First-principles data

1. Na3Cr(PO4)2 in C2/m: r2SCAN+U shifted to the HSE06 gap refractive index at long wavelengths 1.66, electronic permittivity 2.75, refractive index at 589 nm 1.68, birefringence at long wavelengths 0.019, birefringence at 589 nm 0.022, Abbe number 50
2. PbBi2F8 in C2/m: r2SCAN shifted to the HSE06 gap+SOC refractive index at long wavelengths 1.87, electronic permittivity 3.51, refractive index at 589 nm 1.91, birefringence at long wavelengths 0.033, birefringence at 589 nm 0.034, Abbe number 31
3. TlSn2VBr8 in P-1: r2SCAN+U+rVV10 shifted to the HSE06 gap refractive index at long wavelengths 2.19, electronic permittivity 4.80, refractive index at 589 nm 2.36, birefringence at long wavelengths 0.129, birefringence at 589 nm 0.221, onset of direct absorption at 1 per μm 2.20 eV
4. ZnCoTeO6 in P-31c: r2SCAN+U shifted to the HSE06 gap refractive index at long wavelengths 2.36, electronic permittivity 5.59, refractive index at 589 nm 2.57, birefringence at long wavelengths 0.239, birefringence at 589 nm 0.307, onset of direct absorption at 1 per μm 2.63 eV
5. Na2SnGeBr6 in R3: r2SCAN+rVV10 shifted to the HSE06 gap refractive index at long wavelengths 2.04, electronic permittivity 4.14, refractive index at 589 nm 2.15, birefringence at long wavelengths 0.005, birefringence at 589 nm 0.010, Abbe number 11
6. Tl3PbI5 in P2_12_12_1: r2SCAN shifted to the HSE06 gap+SOC refractive index at long wavelengths 2.65, electronic permittivity 7.00, refractive index at 589 nm 3.01, birefringence at long wavelengths 0.031, birefringence at 589 nm 0.064, onset of direct absorption at 1 per μm 2.52 eV
7. Tl2MnF5 in P4/mmm: r2SCAN+U shifted to the HSE06 gap refractive index at long wavelengths 1.68, electronic permittivity 2.82, refractive index at 589 nm 1.70, birefringence at long wavelengths 0.037, birefringence at 589 nm 0.040, Abbe number 41
8. KTl2BSe3 in P2_1/m: r2SCAN+rVV10 shifted to the HSE06 gap refractive index at long wavelengths 2.68, electronic permittivity 7.20, refractive index at 589 nm 3.15, birefringence at long wavelengths 0.373, birefringence at 589 nm 0.797, onset of direct absorption at 1 per μm 2.06 eV
9. CH4N6 in P2_1/c: r2SCAN+rVV10 shifted to the HSE06 gap refractive index at long wavelengths 1.70, electronic permittivity 2.89, refractive index at 589 nm 1.73, birefringence at long wavelengths 0.315, birefringence at 589 nm 0.339, Abbe number 39
10. Ca5SnS6 in C2/m: r2SCAN shifted to the HSE06 gap refractive index at long wavelengths 2.34, electronic permittivity 5.49, refractive index at 589 nm 2.47, birefringence at long wavelengths 0.003, birefringence at 589 nm 0.004, Abbe number 13
11. Li2HgI4 in I-42m: r2SCAN shifted to the HSE06 gap+SOC refractive index at long wavelengths 2.06, electronic permittivity 4.23, refractive index at 589 nm 2.19, birefringence at long wavelengths 0.033, birefringence at 589 nm 0.045, onset of direct absorption at 1 per μm 2.75 eV
12. Ba2SrAs2 in P2_1/c: r2SCAN+rVV10 shifted to the HSE06 gap refractive index at long wavelengths 2.74, electronic permittivity 7.51, refractive index at 589 nm 3.58, birefringence at long wavelengths 0.073, birefringence at 589 nm 0.113, onset of direct absorption at 1 per μm 1.97 eV